With HSE06 on r2SCAN geometries, we obtain for an O atom (neighbours Zn at 1.90 Å (which has 4 O), Ga at 1.92 Å (4 O), Zn at 1.96 Å (4 O), In at 2.27 Å (6 O); 2.8 Å from the defect) at an O vacancy (charge +2; the missing O was bonded to 2 In and 1 Zn; nearest metals Zn at 2.4 Å, Zn at 2.6 Å, In at 2.7 Å, In at 3.0 Å and In at 3.1 Å) in amorphous indium gallium zinc oxide with an atomic ratio of In:Ga:Zn = 2:1:3 (remark: such values missed their lab check; a learned potential made the glass) a quadrupole coupling C_Q of ¹⁷O of -2.00 MHz and a field-gradient asymmetry η of 0.75.
With HSE06 on r2SCAN geometries, we obtain for an O atom (bonded to 3 Ga; 3.10 Å from the defect) at an O vacancy with one H 3.0 Å away (charge -1; as H on metal; the missing O was bonded to 3 Ga; the metals nearest to the vacant site are Ga at 1.0 Å, Ga at 1.8 Å, Ga at 2.5 Å, Ga at 3.0 Å and Ga at 3.2 Å) in amorphous form of Ga2O3 (remark: such values missed their lab check; a learned potential made the glass; metals trap two of the electrons; includes a lasting rearrangement of the glass) a quadrupole coupling C_Q of ¹⁷O of 3.57 MHz.
Calculations on an O atom (bonded to 3 In at 2.03 to 2.10 Å) in amorphous In-Ga oxide (In:Ga = 1:1) (defect-free, quenched sample 7) with r²SCAN (remark: such values missed their lab check; a learned potential made the glass) yield a quadrupole coupling C_Q of ¹⁷O of 4.65 MHz and a field-gradient asymmetry η of 0.61.
Calculations on an O atom (bonded to 1 In, 1 Ga and 2 Zn; 3.12 Å from the defect) at interstitial H (charge -1; as H on metal; nearest metals In at 2.0 Å, In at 2.0 Å, Zn at 2.6 Å, Zn at 3.0 Å and Ga at 3.2 Å) in amorphous indium gallium zinc oxide with an atomic ratio of In:Ga:Zn = 5:1:3 with LAK on r2SCAN geometries (remark: such values missed their lab check; a learned potential made the glass; usually not the lowest form at this charge) yield a quadrupole coupling C_Q of ¹⁷O of -2.44 MHz.
With HSE06 on r2SCAN geometries, we obtain for an O atom (bonded to 1 In, 2 Ga and 1 Zn; 3.78 Å from the defect) at an O vacancy (charge 0; the missing O was bonded to 1 In, 1 Ga and 1 Zn; nearest metals Ga at 1.7 Å, In at 1.8 Å, Zn at 1.9 Å, Ga at 3.7 Å and In at 4.0 Å) in amorphous indium gallium zinc oxide with an atomic ratio of In:Ga:Zn = 1:2:1 (remark: such values missed their lab check; a learned potential made the glass) a quadrupole coupling C_Q of ¹⁷O of 4.06 MHz.
Calculations on an O atom (bonded to 2 Ga and 1 Zn; 3.57 Å from the defect) at an O vacancy (charge +2; the missing O was bonded to 2 Ga and 1 Zn; nearest metals Ga at 1.9 Å, Ga at 2.2 Å, Zn at 2.5 Å, Ga at 3.4 Å and Ga at 3.5 Å) in a-GaZnO (Ga:Zn = 2:1) with r²SCAN (remark: such values missed their lab check; a learned potential made the glass) yield a quadrupole coupling C_Q of ¹⁷O of 5.38 MHz and a field-gradient asymmetry η of 0.61.
With LAK on r2SCAN geometries, we obtain for an O atom (bonded to 1 In and 2 Zn; 3.03 Å from the defect) at interstitial H (charge -1; as a hydroxyl; nearest metals Zn at 2.5 Å, Zn at 2.5 Å, In at 2.7 Å, Zn at 2.7 Å and Zn at 2.8 Å) in amorphous In-Ga-Zn oxide (In:Ga:Zn = 1:1:4) (remark: such values missed their lab check; a learned potential made the glass; metals trap two of the electrons, and in HSE06 such forms are almost never as stable as charge +1; includes a lasting rearrangement of the glass) a quadrupole coupling C_Q of ¹⁷O of 3.96 MHz.
Calculations on an O atom (bonded to 2 Ga and 1 Zn; 2.73 Å from the defect) at interstitial H (charge -1; as H on metal; nearest metals Zn at 1.6 Å, Zn at 2.0 Å, Zn at 2.4 Å, Ga at 2.5 Å and Ga at 2.9 Å) in a-GaZnO (Ga:Zn = 1:2) with HSE06 on r2SCAN geometries (remark: such values missed their lab check; a learned potential made the glass; usually not the lowest form at this charge; includes a lasting rearrangement of the glass) yield a quadrupole coupling C_Q of ¹⁷O of 4.98 MHz.
With HSE06 on r2SCAN geometries, we obtain for an O atom (bonded to 4 In; 3.12 Å from the defect) at an O vacancy (charge 0; the missing O was bonded to 2 In and 2 Zn; nearest metals In at 1.7 Å, Zn at 1.7 Å, In at 2.4 Å, Zn at 2.7 Å and Zn at 3.1 Å) in amorphous indium gallium zinc oxide with an atomic ratio of In:Ga:Zn = 5:1:6 (remark: such values missed their lab check; a learned potential made the glass; the sign means little, as η is near 1) a quadrupole coupling C_Q of ¹⁷O of 1.86 MHz.
Calculations on an O atom (bonded to 2 In and 1 Ga; to 2 In and 2 Ga without the defect; 1.74 Å from the defect) at an O vacancy (charge +2; the missing O was bonded to 2 In, 1 Ga and 1 Zn; nearest metals In at 2.3 Å, In at 2.3 Å, Ga at 2.3 Å, Zn at 2.4 Å and Ga at 3.6 Å) in amorphous indium gallium zinc oxide with an atomic ratio of In:Ga:Zn = 3:2:1 with r²SCAN (remark: such values missed their lab check; a learned potential made the glass; includes a lasting rearrangement of the glass) yield a quadrupole coupling C_Q of ¹⁷O of 4.88 MHz and a field-gradient asymmetry η of 0.18.
Calculations on an O atom (bonded to 2 In and 1 Ga; 2.97 Å from the defect) at interstitial H (charge -1; as H on metal; nearest metals In at 1.7 Å, In at 2.1 Å, In at 2.9 Å, Ga at 3.0 Å and In at 3.6 Å) in a-InGaO (In:Ga = 3:1) with r²SCAN (remark: such values missed their lab check; a learned potential made the glass; usually not the lowest form at this charge; includes a lasting rearrangement of the glass) yield a quadrupole coupling C_Q of ¹⁷O of 5.23 MHz and a field-gradient asymmetry η of 0.72.
Calculations on an O atom (bonded to 2 In and 2 Zn; 3.08 Å from the defect) at an O vacancy holding one H (charge -1; as H on metal; the missing O was bonded to 3 In and 1 Zn; nearest metals In at 1.8 Å, In at 2.3 Å, Zn at 2.7 Å, In at 3.7 Å and In at 3.8 Å) in a-InZnO (In:Zn = 2:1) with LAK on r2SCAN geometries (remark: such values missed their lab check; a learned potential made the glass; it may ionize in a larger cell; metals trap two of the electrons, and in HSE06 such forms are almost never as stable as charge +1) yield a quadrupole coupling C_Q of ¹⁷O of 3.42 MHz.
Calculations on an O atom (bonded to 2 In and 1 Zn; to 3 In and 1 Zn without the defect; 2.74 Å from the defect) at an O vacancy (charge 0; the missing O was bonded to 4 In; nearest metals In at 1.4 Å, In at 2.1 Å, In at 2.2 Å, In at 2.5 Å and In at 3.8 Å) in amorphous indium gallium zinc oxide with an atomic ratio of In:Ga:Zn = 10:1:1 with r²SCAN (remark: such values missed their lab check; a learned potential made the glass; it may ionize in a larger cell) yield a quadrupole coupling C_Q of ¹⁷O of -3.28 MHz and a field-gradient asymmetry η of 0.40.
Calculations on an O atom (neighbours Ga at 1.82 Å (which has 4 O), Zn at 1.89 Å (3 O), Ga at 1.91 Å (4 O); 2.81 Å from the defect) at an O vacancy (charge 0; the missing O was bonded to 2 Ga and 1 Zn; nearest metals Zn at 1.4 Å, Ga at 1.7 Å, Ga at 3.0 Å, Ga at 3.1 Å and Ga at 3.4 Å) in amorphous Ga-Zn oxide (Ga:Zn = 1:1) with LAK on r2SCAN geometries (remark: such values missed their lab check; a learned potential made the glass) yield a quadrupole coupling C_Q of ¹⁷O of 4.80 MHz and a field-gradient asymmetry η of 0.03.
With HSE06 on r2SCAN geometries, we obtain for an O atom (bonded to 1 In and 2 Ga; 2.30 Å from the defect) at interstitial H (charge -1; as a hydroxyl; nearest metals Ga at 2.4 Å, In at 2.5 Å, In at 2.6 Å, Ga at 2.9 Å and In at 3.1 Å) in amorphous indium gallium zinc oxide with an atomic ratio of In:Ga:Zn = 3:1:1 (remark: such values missed their lab check; a learned potential made the glass; it may ionize in a larger cell; metals trap two of the electrons, and in HSE06 such forms are almost never as stable as charge +1; includes a lasting rearrangement of the glass) a quadrupole coupling C_Q of ¹⁷O of 6.50 MHz.
With r²SCAN, we obtain for an O atom (bonded to 2 In and 2 Zn; 2.59 Å from the defect) at interstitial H (charge -1; as H on metal; nearest metals Zn at 1.6 Å, In at 2.2 Å, Zn at 2.4 Å, Zn at 3.1 Å and In at 3.3 Å) in a-InZnO (In:Zn = 1:2) (remark: such values missed their lab check; a learned potential made the glass; usually not the lowest form at this charge) a quadrupole coupling C_Q of ¹⁷O of 3.40 MHz and a field-gradient asymmetry η of 0.70.
Calculations on an O atom (bonded to 3 In and 1 Zn; 3.94 Å from the defect) at interstitial H (charge +1; as a hydroxyl; nearest metals In at 2.5 Å, In at 2.5 Å, In at 2.7 Å, Zn at 3.0 Å and In at 3.3 Å) in amorphous indium gallium zinc oxide with an atomic ratio of In:Ga:Zn = 2:1:2 with HSE06 on r2SCAN geometries (remark: such values missed their lab check; a learned potential made the glass) yield a quadrupole coupling C_Q of ¹⁷O of 1.32 MHz.
With r²SCAN, we obtain for an O atom (bonded to 4 In; 2.55 Å from the defect) at interstitial H (charge -1; as H on metal; nearest metals In at 1.7 Å, In at 2.2 Å, In at 2.6 Å, In at 2.8 Å and In at 2.9 Å) in amorphous form of In2O3 (remark: such values missed their lab check; a learned potential made the glass; usually not the lowest form at this charge) a quadrupole coupling C_Q of ¹⁷O of -1.60 MHz and a field-gradient asymmetry η of 0.30.
With HSE06 on r2SCAN geometries, we obtain for an O atom (bonded to 3 Ga; 2.96 Å from the defect) at an O vacancy (charge +2; the missing O was bonded to 3 Ga; nearest metals Ga at 1.8 Å, Ga at 2.3 Å, Ga at 2.4 Å, Ga at 2.5 Å and In at 3.5 Å) in a-InGaO (In:Ga = 1:5) (remark: such values missed their lab check; a learned potential made the glass) a quadrupole coupling C_Q of ¹⁷O of 6.27 MHz.
Calculations on an O atom (bonded to 2 Ga and 2 Zn; 3.06 Å from the defect) at an O vacancy with one H 2.2 Å away (charge -1; as H on metal; the missing O was bonded to 2 Ga and 1 Zn; the metals nearest to the vacant site are Ga at 1.6 Å, Ga at 1.6 Å, Zn at 2.1 Å, Ga at 3.2 Å and Zn at 3.4 Å) in amorphous InGaZnO4 (cooled at 3 K/ps) with LAK on r2SCAN geometries (remark: such values missed their lab check; a learned potential made the glass; metals trap two of the electrons, and in HSE06 such forms are almost never as stable as charge +1) yield a quadrupole coupling C_Q of ¹⁷O of 2.87 MHz.
With r²SCAN, we obtain for an O atom (bonded to 4 In; 2.83 Å from the defect) at interstitial H (charge -1; as H on metal; nearest metals In at 1.9 Å, In at 2.0 Å, In at 2.9 Å, In at 3.1 Å and In at 3.3 Å) in a-InZnO (In:Zn = 5:1) (remark: such values missed their lab check; a learned potential made the glass; usually not the lowest form at this charge; includes a lasting rearrangement of the glass) a quadrupole coupling C_Q of ¹⁷O of -2.12 MHz and a field-gradient asymmetry η of 0.68.
With r²SCAN, we obtain for an O atom (bonded to 1 In and 2 Ga; 3.34 Å from the defect) at interstitial H (charge +1; as a hydroxyl; nearest metals Ga at 2.4 Å, Ga at 2.7 Å, Ga at 2.7 Å, Ga at 3.4 Å and In at 3.5 Å) in amorphous indium gallium zinc oxide with an atomic ratio of In:Ga:Zn = 2:3:1 (remark: such values missed their lab check; a learned potential made the glass) a quadrupole coupling C_Q of ¹⁷O of 5.99 MHz and a field-gradient asymmetry η of 0.29.
Calculations on an O atom (bonded to 3 Ga at 1.80 to 1.93 Å) in a-GaZnO (Ga:Zn = 5:1) (pristine structure from quench run 3) with r²SCAN (remark: such values missed their lab check; a learned potential made the glass) yield a quadrupole coupling C_Q of ¹⁷O of 5.39 MHz and a field-gradient asymmetry η of 0.45.
Calculations on an O atom (bonded to 2 In and 1 Ga; 2.84 Å from the defect) at an O vacancy with one H 2.1 Å away (charge -1; as H on metal; the missing O was bonded to 2 In and 1 Ga; the metals nearest to the vacant site are Ga at 1.5 Å, In at 1.7 Å, In at 2.3 Å, Ga at 3.8 Å and In at 3.9 Å) in amorphous indium gallium zinc oxide with an atomic ratio of In:Ga:Zn = 2:1:1 with r²SCAN (remark: such values missed their lab check; a learned potential made the glass; metals trap two of the electrons, and in HSE06 such forms are almost never as stable as charge +1) yield a quadrupole coupling C_Q of ¹⁷O of 5.60 MHz and a field-gradient asymmetry η of 0.66.